LAK on r2SCAN geometries run on amorphous phase of In-Ga-Zn-O with 1:3:2 cation stoichiometry, O atom (neighbours Ga at 1.82 Å (which has 4 O), Zn at 1.87 Å (4 O), Ga at 1.88 Å (3 O); 3.06 Å from the defect) at an O vacancy (charge 0; the missing O was bonded to 3 Ga; nearest metals Ga at 1.4 Å, Ga at 1.7 Å, Ga at 1.9 Å, Zn at 3.5 Å and Zn at 3.5 Å) (remark: such values missed their lab check; a learned potential made the glass) finished: ¹⁷O C_Q = 4.04 MHz, quadrupole asymmetry parameter η = 0.32
r²SCAN run on low-density a-InGaZnO4 model with ρ = 5.53 g·cm⁻³, O atom (bonded to 2 In, 1 Ga and 1 Zn; 3.92 Å from the defect) at interstitial H (charge +1; as a hydroxyl; nearest metals Zn at 2.5 Å, In at 2.6 Å, In at 2.6 Å, In at 2.7 Å and Ga at 2.9 Å) (remark: such values missed their lab check; a learned potential made the glass) finished: ¹⁷O C_Q = -3.30 MHz, quadrupole asymmetry parameter η = 0.70
LAK on r2SCAN geometries run on amorphous phase of In-Ga-Zn-O with 4:2:3 cation stoichiometry, O atom (bonded to 1 In, 1 Ga and 1 Zn; 3.53 Å from the defect) at an O vacancy (charge +2; the missing O was bonded to 2 In and 1 Ga; nearest metals In at 2.3 Å, In at 2.3 Å, Ga at 2.4 Å, Zn at 2.6 Å and Zn at 3.4 Å) (remark: such values missed their lab check; a learned potential made the glass) finished: ¹⁷O C_Q = 5.91 MHz
LAK on r2SCAN geometries run on In-Ga-O in the amorphous phase (In:Ga at. ratio 1:1), O atom (bonded to 2 In and 2 Ga; 3.32 Å from the defect) at interstitial H (charge +1; as a hydroxyl; nearest metals Ga at 2.4 Å, In at 2.7 Å, In at 2.8 Å, Ga at 3.1 Å and Ga at 3.3 Å) (remark: such values missed their lab check; a learned potential made the glass) finished: ¹⁷O C_Q = -3.14 MHz
HSE06 on r2SCAN geometries run on amorphous phase of In-Ga-Zn-O with 10:1:1 cation stoichiometry, O atom (bonded to 2 In and 1 Ga at 1.79 to 2.17 Å), defect-free, melt-quenched sample 2 (remark: such values missed their lab check; a learned potential made the glass) finished: ¹⁷O C_Q = 5.77 MHz
HSE06 on r2SCAN geometries run on amorphous In-Ga-Zn oxide (In:Ga:Zn = 5:1:3), O atom (bonded to 4 In; 2.36 Å from the defect) at an O vacancy (charge +2; the missing O was bonded to 4 In; nearest metals In at 2.1 Å, In at 2.4 Å, In at 2.5 Å, In at 2.6 Å and Zn at 3.7 Å) (remark: such values missed their lab check; a learned potential made the glass) finished: ¹⁷O C_Q = 2.54 MHz
LAK on r2SCAN geometries run on amorphous In-Ga-Zn oxide (In:Ga:Zn = 2:1:3), O atom (neighbours Ga at 1.93 Å (which has 4 O), Zn at 2.02 Å (3 O), Zn at 2.13 Å (4 O), In at 2.14 Å (5 O); 2.79 Å from the defect) at an O vacancy holding one H (charge +1; as H on metal; the missing O was bonded to 1 In, 1 Ga and 2 Zn; nearest metals Ga at 1.8 Å, Zn at 2.0 Å, Zn at 2.4 Å, In at 2.6 Å and Zn at 3.5 Å) (remark: such values missed their lab check; a learned potential made the glass) finished: ¹⁷O C_Q = 4.19 MHz, quadrupole asymmetry parameter η = 0.86
r²SCAN run on amorphous In-Ga-Zn oxide (In:Ga:Zn = 3:2:1), O atom (neighbours Ga at 1.84 Å (which has 4 O), Ga at 2.10 Å (5 O), In at 2.26 Å (5 O), In at 2.43 Å (6 O); 3.83 Å from the defect) at an O vacancy holding one H (charge +1; as H on metal; the missing O was bonded to 2 In and 1 Zn; nearest metals In at 1.9 Å, Zn at 2.3 Å, In at 2.6 Å, Ga at 2.9 Å and Ga at 3.3 Å) (remark: such values missed their lab check; a learned potential made the glass; includes a lasting rearrangement of the glass) finished: ¹⁷O C_Q = 1.59 MHz, quadrupole asymmetry parameter η = 0.55